Calculated properties

## CoSn4Bi in C2/c
DFT-r2SCAN results
unsigned on-site spin magnetic moment (Co, w/ SOC): 0.77 μB
total spin magnetic moment with spin-orbit coupling: 0.71 μB per formula unit

## Hf2TiIn in I4/mmm
DFT-r2SCAN results
unsigned on-site spin magnetic moment (Ti, w/ SOC): 0.70 μB